Q: What does DFT-r2SCAN give for S<sub>N</sub> (next to 3 Al and 3 Sc) in AlScN<sub>2</sub> in C2/m (1 in 24)?
A: The substitution energy is 2.51 eV.

Q: What does PET-MAD-S 1.6 (machine-learned potential) give for Br substituting for Se (site 1 of 4) in MoSeTe in Pm (1 in 8) (remark: doubtful: it includes the strain energy of another functional's geometry)?
A: The substitution energy is -0.44 eV.

Q: What does DFT-PBEsol give for Cl<sub>S</sub> in zinc-blende ZnS in F-43m (1 in 16)?
A: The substitution energy is 1.74 eV.

Task: estimate the DFT-r2SCAN result for Sb<sub>Ge</sub> (site 2 of 2) in ZrHfGe<sub>2</sub>O<sub>8</sub> in C2 (1 in 4).
Answer: substitution energy 2.89 eV

Task: estimate the DFT-PBE result for As<sub>Ge</sub> in GeSi<sub>4</sub> in C2/m (1 in 6) (remark: doubtful: it includes the strain energy of another functional's geometry).
Answer: substitution energy 0.63 eV

Q: What does DFT-PBE give for Ag<sub>Mg</sub> (site 2 of 2) in ZnMg<sub>4</sub>O<sub>5</sub> in R-3m (1 in 16)?
A: The substitution energy is 6.39 eV.

Task: estimate the DFT-PBE result for Ge<sub>Al</sub> (site 2 of 2) in Al<sub>2</sub>GaInN<sub>4</sub> in I-4 (1 in 8).
Answer: substitution energy 3.58 eV

Task: estimate the DFT-r2SCAN result for Pb<sub>Ag</sub> in hexagonal Ag<sub>2</sub>O (1 in 18) (remark: doubtful).
Answer: substitution energy -2.14 eV

Q: What does r2SCAN+D3(BJ)-ATM give for As<sub>O</sub> (7-fold site) in TaRbCs<sub>2</sub>O<sub>8</sub> in I-42m (1 in 16) (remark: doubtful: it includes the strain energy of another functional's geometry)?
A: The substitution energy is 2.13 eV.

Task: estimate the DFT-PBEsol result for Ga<sub>Si</sub> (site 2 of 2) in SnHfSi<sub>2</sub>O<sub>8</sub> in I-4m2 (1 in 6).
Answer: substitution energy 5.46 eV

Q: What does DFT-PBEsol give for Bi substituting for Re in MoReS2Te2 in Imm2 (1 in 4)?
A: The substitution energy is 2.42 eV.

Task: estimate the DFT-PBE result for Si<sub>Al</sub> in fluorite-type Al<sub>2</sub>Pt (1 in 16).
Answer: substitution energy 0.45 eV

Q: What does PET-OMat-S (machine-learned potential) give for Sb<sub>W</sub> in WNbSe<sub>4</sub> in P-6m2 (1 in 4) (remark: doubtful: it includes the strain energy of another functional's geometry)?
A: The substitution energy is 3.55 eV.

Task: estimate the DFT-PBE result for Sb substituting for Sn (site 1 of 3) in SiSn in P3m1 (1 in 12).
Answer: substitution energy 0.61 eV

Q: What does DFT-r2SCAN give for F<sub>O</sub> (next to 2 Al and 2 Sc) in AlScO<sub>3</sub> in R32 (1 in 24) (remark: doubtful: it includes the strain energy of another functional's geometry)?
A: The substitution energy is 1.90 eV.

Q: What does DFT-PBE give for Cd<sub>Ga</sub> (site 2 of 3) in Ga<sub>3</sub>AsP<sub>2</sub> in P2<sub>1</sub> (1 in 12) (remark: doubtful: it includes the strain energy of another functional's geometry)?
A: The substitution energy is 1.32 eV.